Calculated properties

| Formula | Space group | System | Method | Result |
|---|---|---|---|---|
| LiTaRuSi | F-43m | - | GGA-PBEsol | softest optical mode frequency at q = 0 (negative if unstable) 212.9 1/cm; ⟨ε_∞⟩ 21.14; long-wavelength refractive index n_∞ averaged over polarisation directions 4.597; signed birefringence (n_ε − n_ω) 0.000 |
| Y6WO12 | R-3 | +3% (11-20) biaxial strain | GGA-PBEsol | theoretical direct gap E_g,dir 3.208 eV |